When an In atom (neighbours O at 2.07, 2.08, 2.09, 2.16 and 2.57 Å; nearest metal Zn at 3.03 Å; 3.21 Å from the defect) at interstitial H (charge +1; as a hydroxyl; nearest metals Ga at 2.3 Å, Ga at 2.5 Å, In at 3.2 Å, Ga at 3.4 Å and In at 3.5 Å) in a-InGaZnO4 (cooling rate 270 K/ps) is calculated with HSE06 ΔSCF on r²SCAN geometries (remark: not checked against measurements; a learned potential made the glass; includes a lasting rearrangement of the glass; without the cell's charged background, about 0.2 eV higher per unit of positive charge), the ΔEB(In 3d) with respect to the pristine-film In average is 0.81 eV.

When the gas-phase dissociation GeH3(tBu) → GeH3 + tBu is calculated with B2GP-PLYP-D3(BJ)//ωB97X-D3(BJ) (remark: not checked against measurements), the bond cleavage energy at 0 K is 2.98 eV.